DFT results

* Hf3N8Si3 (No. 146), neutral missing Si atom, relative to the pure elements, supercell of 28 atoms: PET-OMat-S (machine-learned potential) formation energy 6.64 eV
* C4Ti3W (No. 12): rev-vdW-DF2 volume 10.1 Å³ per atom
* CuNi3Sn2 (11-20) surface (No. 187), film thickness 4.3 Å: PBE calculated band gap 0.00 eV
* V3WC4 (Pm-3m), B substituting for C (next to 6 V), 12.5% B: PBEsol density of states within about 0.4 eV of the Fermi level 0.494 states/eV per atom
* CdIn3 (P63/mmc): PBE+D3(BJ) calculated band gap 0.00 eV
* rock-salt INa (110) surface, film thickness 4.5 Å: HSEsol calculated band gap 4.44 eV; vs experimental value: bulk INa (Fm-3m): band gap = 5.86 eV
* Ga5InN6 (No. 8): PBEsol mean distance from Ga to its 4 nearest neighbours 1.959 Å
* rock-salt AsY (001) surface, film thickness 14.6 Å: PBE work function 4.02 eV
* Ga3Ta2 (100) surface (No. 83), film thickness 9.6 Å: PBE surface energy 1.50 J/m²
* Ga2Y (11-20) surface (No. 191), film thickness 10.6 Å: PBE work function 4.29 eV
* CdSSeZn (010) surface (No. 26), film thickness 14.1 Å: r2SCAN mean distance to the nearest neighbour 2.418 Å, distance between the film's outermost nuclei 12.08 Å, shortest distance between two atoms 2.341 Å
* C5Ge3Si7Sn (No. 8): MACE-MPA-0 (machine-learned potential) formation energy 0.32 eV per atom
* C2SiV (11-20) surface (No. 160), film thickness 6.2 Å: PET-OMAD-S (machine-learned potential) surface energy 2.32 J/m²
* GaInO3 (No. 148): PBE calculated band gap 1.23 eV; vs experimental value: GaInO3 (β-Ga2O3 type, C2/m): band gap = 3.3 eV (approximate)
* CrZn2Te3 (Imm2), (010) surface, 19.8 Å film: PBE work function 4.84 eV
* S4SnZr (No. 164), Nb substituting for Zr, 25% Nb substitution: PBE+D3(BJ) lattice constant a 3.616 Å, lattice constant c 23.00 Å, mean distance from the doped site to its 6 nearest neighbours 2.522 Å, change in volume per atom -1.983 %
* ordered Ta0.5Nb0.5N (No. 26): rev-vdW-DF2 density of states within about 0.2 eV of the Fermi level 0.292 states/eV per atom
* monoclinic HNaO (No. 11): revPBE (remark: doubtful: it includes the strain energy of another functional's geometry) formation energy -1.20 eV per atom; vs experimental value: HNaO (Cmcm): formation enthalpy = -431.6 kJ/mol
* rock-salt ZnO (Fm-3m), (110) surface, 9.1 Å film: PET-MAD-S 1.6 (machine-learned potential) surface energy 1.75 J/m²
* SSeSi (No. 156), 2D sheet, 2-layer: MACE-MPA-0+D3(BJ) (machine-learned potential) cleavage energy 0.37 J/m²
* TlIn (R-3m): r2SCAN density of states within about 0.2 eV of the Fermi level 0.459 states/eV per atom, mean Fermi velocity 12.08 10⁵ m/s
* BC15, 2D sheet, dopants on nearby sites: PBE (remark: doubtful: it includes the strain energy of another functional's geometry) interaction energy of the pair (negative for attraction) 0.853 eV
* Cd2HfO6Si (No. 8): MACE-MPA-0 (machine-learned potential) formation energy -2.24 eV per atom
* WC-type NbN (P-6m2), (11-20) surface, 7.4 Å film: PBE mean distance to the nearest neighbour 2.144 Å, distance between the film's outermost nuclei 5.719 Å, shortest distance between two atoms 2.052 Å
* Mg6S5Se (No. 157): GLLB-SC electron effective mass 0.30 electron masses
* BiNaO2 (001) surface (No. 15), film thickness 9.6 Å: HSE06 calculated smallest direct gap 2.946 eV
* Co2Cu (100) surface (No. 12), film thickness 9.0 Å: RPBE work function 4.33 eV
* Ag2BaS2 (11-20) surface (No. 164), film thickness 8.6 Å: PBE ionization energy 4.05 eV
* ordered NbW0.5Mo0.5 (010) surface (No. 65), film thickness 6.8 Å: LDA work function 4.92 eV
* ordered ZnS0.875Se0.125 (No. 156), As substituting for S (site 6 of 7), on 1 of 21 sublattice sites: LDA lattice constant a 3.771 Å, lattice constant c 24.83 Å, mean distance from the doped site to its 4 nearest neighbours 2.351 Å, change in volume per atom 0.481 %
* ordered ZnTe0.5Se0.5 (No. 8): PET-OMAD-S (machine-learned potential) formation energy -0.52 eV per atom
* BiSb3Se4Te2, 2D sheet: r2SCAN ionization energy 5.80 eV